Simulation summary

1. RuRh₃, (100)-oriented slab, thickness ~8 Å, Co replacing the outermost Ru atoms: r²SCAN (remark: doubtful) workfunction 4.91 eV
2. Sc₃RhCo₂ (space group P4/mmm), (101) face, 8.9 Å thin film: HSE largest on-site spin moment 1.632 μ_B
3. stannite Cu₂ZnSiSe₄, indium-on-zinc substitution, 1 out of 4: CAM-B3LYP (remark: doubtful) net spin magnetisation per cell 0.000 μ_B, largest on-site spin moment 0.000 μ_B
4. AgCu2 (space group I4/mmm), (110) surface, 9.6 Å film: HSE density of electronic states g(E) within roughly 0.2 eV on either side of the Fermi level 0.190 states/eV per atom
5. Ru₅RhPt₂ (space group P3m1), (112̄0) face, 6.8 Å thin film: LDA workfunction 5.03 eV
6. Ni₁₅Sn₄Sb (space group P4/mmm), zinc-on-nickel substitution (site 5 of 6), x_Zn = 6.67%: r²SCAN a 3.691 angstrom, lattice constant c 18.73 angstrom, average of the 12 shortest interatomic distances from the doping site 2.673 angstrom, lattice volume change on a per-atom basis 1.784 %
7. Ni₂AuSe₃ (space group P3̄m1), platinum-on-nickel substitution (6-fold site), 1 out of 12: r2SCAN+rVV10 density of electronic states g(E) within roughly 0.4 eV on either side of the Fermi level 0.321 states/eV per atom
8. Ti₂Se₃ (space group R3̄), neutral missing titanium atom (site 2 of 3), periodic cell with 30 atoms: r²SCAN density of electronic states g(E) within roughly 0.4 eV on either side of the Fermi level 0.529 states/eV per atom
9. AlNbO₄ (space group P2₁2₁2), (010) face, 7.4 Å thin film: HSE calculated lowest direct bandgap 3.917 eV
10. ordered Cd₀.₇₅Zn₀.₂₅Se (space group P4̄3m), aluminum-on-zinc substitution, 1 out of 4: GGA-PBEsol ΔE_sub 0.34 eV
11. RbCaCl3 (space group P4/mbm), (100) surface, 3.7 Å film: WC γ_surf 0.33 J/m2
12. Ba₂PdSe (space group R3̄m), neutral missing palladium atom, vs. pure elements, 28 atoms/cell: HSE (remark: doubtful: it includes the strain energy of another functional's geometry) formation energy 1.06 eV
13. Zr₂TiS₄Se₂ (space group Cm), isolated sheet, number of layers: 1: rVV10 harmonic mean of the directional hole effective masses 0.285 m_0
14. La₆IrSn₂ (space group P6̄2m), (101̄0) face, 22.0 Å thin film: r2SCAN+SOC (remark: doubtful: it includes the strain energy of another functional's geometry) γ_surf 0.78 J/m2
15. K₂LiInAs₂ (space group Cmce), (110) face, 9.9 Å thin film: HSE12s E_vac − E_VBM 3.77 eV
16. ordered Sc₁.₅Al₀.₅N (space group P6₃/mmc), phosphorus-on-nitrogen substitution, 1 out of 16: GGA-PBEsol ΔE_sub 3.06 eV
17. HfZr₃Se₄Te₄ (space group Cm), antimony-on-tellurium substitution (site 4 of 4), x_Sb = 12.5%: r2SCAN+SOC density of electronic states g(E) within roughly 0.4 eV on either side of the Fermi level 0.224 states/eV per atom
18. Rb₂AgCl₇ (space group C2/m), (010) face, 13.7 Å thin film: mBEEF (remark: doubtful: it includes the strain energy of another functional's geometry) γ_surf 0.15 J/m2
19. Ti₃Ru₄Al (space group Pmmm): MACE-MPA-0 (machine-learned potential) bulk modulus B0 232 GPa
20. HfMo₂O₈, isolated sheet: HSE E_vac − E_VBM 9.95 eV
21. Si8CGe7 (space group Pm): HSE formation energy 0.15 eV/atom
22. InGa₂TeSe₂ (space group Cm): rev-vdW-DF2 (remark: doubtful: the gap is so narrow that the bands may be inverted) harmonic mean of the directional hole effective masses 0.113 m_0
23. InGa₂Sb₃ (space group Cmc2₁), (110) face, 4.3 Å thin film: vdW-DF-cx (remark: doubtful: it includes the strain energy of another functional's geometry) γ_surf 0.49 J/m2
24. MgCu₂SiS₄ (space group I4̄2m): GGA-PBEsol harmonic mean of the directional hole effective masses 0.615 m_0, Voigt–Reuss–Hill shear modulus 30.14 GPa, polycrystalline Young's modulus (Hill) 80.77 GPa, elastic modulus C11 113.7 GPa, elastic modulus C12 76.90 GPa
25. C40 CrSi₂, sulfur-on-chromium substitution, 1 out of 9: HSE (remark: doubtful: it includes the strain energy of another functional's geometry) ΔE_sub 4.47 eV
26. Bi2SbTe (space group R-3m), (11-20) surface, 9.2 Å film: MGGAC (remark: doubtful) density of electronic states g(E) within roughly 0.2 eV on either side of the Fermi level 0.281 states/eV per atom
27. Ta (space group Im-3m): rev-vdW-DF2 density of electronic states g(E) within roughly 0.4 eV on either side of the Fermi level 1.312 states/eV per atom
28. Cu₂NiIn (space group Cmcm): SevenNet-l3i5 (machine-learned potential) mean atomic volume 13.7 A^3/atom
29. ZrPt₆Zn₅ (space group Cmmm), (010) face, 18.0 Å thin film: HSE calculated electronic band gap 0.00 eV
30. Zr3N2S (space group P63/mmc), neutral S vacancy, 48-atom cell: r2SCAN+rVV10 density of electronic states g(E) within roughly 0.4 eV on either side of the Fermi level 0.337 states/eV per atom
31. SrFe₂O₆ (space group P3̄1m): SevenNet-l3i5 (machine-learned potential) (remark: not the ground state) mean atomic volume 13.0 A^3/atom
32. Hg2ZnTe3 (space group P3m1), (11-20) surface, 4.5 Å film: r2SCAN+D3(BJ)-ATM calculated electronic band gap 1.82 eV